First-principles data

Crystal	Space group	Case	Method	Remark	Result
YScIn₂N₄	P2/m	-	SCAN	doubtful: it includes the strain energy of another functional's geometry	energy relative to the Cmmm order -16.94 meV/atom
InSbSeTe₂	R3m	-	PBE+D3(BJ)	-	volume 29.0 Å³ per atom
Ta₃NiSi₄	Pm	-	PBEsol	-	shortest distance from Ni to its first shell of neighbours 2.222 Å; longest distance from Ni to its first shell of neighbours 2.815 Å
Mg₂GeSiN₄	Pc	+1.6% uniaxial strain parallel to [100]	PBEsol	-	volume 11.3 Å³ per atom
Y₂ScAlO₆	P6̄m2	-	PBEsol	-	mean electron effective mass 0.88 electron masses
TaNb₃N₄	Pm	-	PBE	-	density of states within about 0.2 eV of the Fermi level 0.297 states/eV per atom
ReSSe	P-6m2	-	LDA	-	density of states within about 0.2 eV of the Fermi level 0.837 states/eV per atom
HgMg₃S₃Se	P3m1	-	PBE	-	hole mass (harmonic mean over directions) 0.337 m_e; shear modulus (Hill average) 17.22 GPa; Young's modulus (Hill average) 46.45 GPa; elastic constant C11 75.80 GPa; elastic constant C12 42.74 GPa
RuCoPtSi₆	Imm2	(100)-plane biaxial strain: +0.5%	PBE	-	density of states within about 0.2 eV of the Fermi level 0.381 states/eV per atom; energy relative to the unstrained cell 0.423 meV/atom; mean in-plane stress, positive in tension 0.909 GPa
ZrS₂	-	free-standing 2D crystal, both in-plane lattice constants changed by -2%	GFN1-xTB (tight binding)	-	lowest optical phonon at the zone centre (negative if imaginary) 179.2 cm⁻¹
LaLuO3	P3m1	+2% biaxial strain in the (0001) plane	PBEsol	-	lowest optical phonon at the zone centre (negative if imaginary) 98.14 cm⁻¹; mean electronic relative permittivity 4.795; long-wavelength refractive index (mean over directions) 2.190; birefringence (extraordinary less ordinary index) -0.020
WSSe	-	free-standing 2D crystal, uniaxial strain εxx = +2%, x ∥ shortest lattice vector	r²SCAN	-	electron affinity 3.93 eV
Ta3WC4	P-1	C2/m order with 42% unlike pairs	r²SCAN	-	density of states within about 0.4 eV of the Fermi level 0.309 states/eV per atom; energy relative to the C2/m order with 46% unlike pairs 6.760 meV/atom
CuZnO₂	P3m1	-	MACE-MPA-0 (machine-learned potential)	-	shear modulus (Hill average) 23.14 GPa; Young's modulus (Hill average) 65.41 GPa; elastic constant C11 164.2 GPa; elastic constant C12 123.3 GPa; elastic constant C13 96.86 GPa; elastic constant C33 173.3 GPa
Cd2SSe	P3m1	-	PBE	-	lattice constant a 4.291 Å; lattice constant c 7.007 Å; density 4.992 g/cm³; mean distance to the nearest neighbour 2.600 Å; shortest distance from Cd to its first shell of neighbours 2.572 Å; longest distance from Cd to its first shell of neighbours 2.689 Å
GeSi₃	P2₁/m	-	r²SCAN	-	volume 20.7 Å³ per atom